Computed values

HfF₄ + GeH₄ → HfHF₃ + GeH₃F (gas-phase ligand exchange) by ωB97X-D3(BJ) => first reactant's reacting Hf–F bond length 1.90 Å, Mayer bond index for the Hf-F bond that reacts in the first reactant 0.98, atomic charge of Hf in the first reactant from Hirshfeld population analysis 1.07 e, d(Ge–H) of the reacting bond in the second reactant 1.53 Å, Mayer bond index for the Ge-H bond that reacts in the second reactant 0.96, Hirshfeld atomic charge q(Ge) in the second reactant 0.24 e
beta-Ga2O3 in C2/m, Li on Ga's site next to Ti on Ga's site, charge 0, spin 1/2, on the Ga site with 4 O at a mean 1.84 Å and the Ga site with 6 O at a mean 2.00 Å, about C1 symmetry, nucleus: Li with 4 O at 1.84 to 1.95 Å, part of the defect, 1.95 Å from the atom with the most spin by HSE => ⁷Li isotropic hyperfine coupling constant -2.81 MHz, anisotropic ⁷Li hyperfine constant b (A∥ = a + 2b) 2.84 MHz, ⁷Li quadrupolar coupling constant CQ -0.16 MHz, ∫(ρ↑ − ρ↓) dV over the atom's Voronoi cell -0.003 electrons, spin-up minus spin-down p occupation in the atom's PAW sphere -0.001 electrons
an O vacancy with added H near the interface of orthorhombic Hf0.5Zr0.5O2(100) on amorphous SiO2, 5.7 Å into the amorphous SiO2 from interface 1 by HISS (remark: one site in one model; the same calculation in HSE06 missed its lab check) => ε(+1/0) above the valence band of orthorhombic-phase Hf₀.₅Zr₀.₅O₂ 4.83 eV, ε(0/-1) above the valence band of orthorhombic-phase Hf₀.₅Zr₀.₅O₂ 6.04 eV
Ti-N bond-breaking reaction in wet etching of an oxidized titanium nitride surface (modeled as the cluster TiF₃-NH₂) by aqueous OH⁻, microsolvated by 3 additional H2O, c(etchant) = 1 mol/L, bond hydrolysis by r²SCAN-D4/SMD//B3LYP-D4 (remark: this method missed its lab check; the metal has fewer neighbors than in many solids, so may react far more easily than its film; the metal may hold too few waters; ωB97M-V's barriers on metals are below measured ones) => free energy of activation ΔG_act (25 °C, max. rise from reactants or any prior minimum) 28.5 kJ mol⁻¹, base-10 logarithm of the per-bond Eyring rate in s⁻¹ at 25 °C and an etchant concentration of 1 mol L⁻¹ 7.8
(2×1) Ge(100) with I on every dimer atom, one each, etch step (*Ge)2(*GeI)GeI + HF(g) → (*Ge)2GeIF + *GeHI (HF breaking the Ge-Ge dimer bond), cell area 1.28 nm² by transition-state theory on rev-vdW-DF2//r²SCAN+rVV10 (remark: r2SCAN+rVV10 missed its lab check on barriers; a lower path may exist) => log10 of the rate in s⁻¹ at which a free site reacts over the barrier with the gas at 1 Torr, 25 °C -27.1, log10 of the rate in s⁻¹ at which a free site reacts over the barrier with the gas at 1 Torr, 250 °C -14.2, log10 of the rate in s⁻¹ at which a free site reacts over the barrier with the gas at 1 Torr, 600 °C -7.2, log10 of the rate coefficient in s⁻¹ for crossing the activation barrier from the adsorbed state, 25 °C -21.5, log10 of the rate coefficient in s⁻¹ for crossing the activation barrier from the adsorbed state, 250 °C -7.5
rock-salt MgO, complex formed by Al on the Mg site and B on the Mg site (AlMg–BMg), charge +1, Cs symmetry, atom: the defect's Al, with 6 O as neighbours by r²SCAN => on-site force constant along the stiffest axis (all other atoms fixed) 17.4 eV/Å², on-site force constant along the intermediate principal axis (all other atoms fixed) 16.7 eV/Å², smallest eigenvalue of the on-site force-constant matrix with all other atoms held fixed 13.4 eV/Å²
a shorted capacitor of polar (Pca21) Hf0.5Zr0.5O2 (111) between Rh(111) electrodes, 6 cation planes thick, ordered alloy, fcc Rh strained to fit the film, abrupt single-domain model, polarization counted from cubic fluorite, with 1/2 H added for each outermost cation at its top interface, polarized toward the top interface by PBEsol on r²SCAN+rVV10 geometries (remark: the same calculation in HSE06 missed its lab check) => φBn at the interface where P points from the electrode into the film 1.80 eV, EC − EF at the interface that the polarisation points towards 1.88 eV, Schottky barrier for holes ΦBp (P away from the contact) 2.23 eV, p-type SBH (polarization into the interface) 2.14 eV
CoSi in P213, B20 structure, in tension along [111], other stresses relaxed by RPBE (remark: not checked against measurements) => engineering strain corresponding to the ideal tensile strength 25 %
amorphous In-Zn oxide (In:Zn = 1:1), Zn atom (bonded to 5 O; 3.96 Å from the defect) at interstitial H (charge -1; as H on metal; nearest metals Zn at 1.6 Å, Zn at 1.7 Å, In at 3.3 Å, Zn at 3.5 Å and In at 3.6 Å) by HSE06 on r²SCAN geometries (remark: such values missed their lab check; a learned potential made the glass; usually not the lowest form at this charge; the sign means little, as η is near 1) => ⁶⁷Zn NQCC (C_Q) -19.0 MHz
amorphous In-Ga-Zn oxide (In:Ga:Zn = 1:2:1), O atom (neighbours Ga at 1.95 Å (which has 4 O), Zn at 2.07 Å (3 O), Zn at 2.09 Å (5 O), In at 2.11 Å (4 O); 2.42 Å from the defect) at an O vacancy (charge 0; the missing O was bonded to 1 In, 1 Ga and 1 Zn; nearest metals Ga at 1.6 Å, Zn at 1.8 Å, In at 2.5 Å, Zn at 3.2 Å and Ga at 3.3 Å) by r²SCAN (remark: not checked against measurements; a learned potential made the glass; with the core hole its sign may differ) => O 1s XPS binding energy shift (initial-state approximation) referenced to the mean of all O sites in the defect-free film 0.61 eV, initial-state oxygen 1s core-electron binding energy minus that of the same atom without the defect 0.51 eV
Al(111) (clean surface), ordered monolayer of the carboxylic acid C8H8O2 (R-COOH → RCOO* + ½ H2, R = benzyl), molecules packed at 3.63 per nm², 1 to a cell by BEEF-vdW on rev-vdW-DF2 geometries (remark: not checked against measurements) => bare-substrate work function 4.29 eV
Ge at the Σ9 (221)[1-10] symmetric tilt grain boundary in bcc Mo, one solute atom per 0.89 nm² by r²SCAN (remark: not checked against measurements) => surface segregation energy from a substitutional site in bulk Mo, solute at its most stable site on either fracture surface (negative if bound) -2.12 eV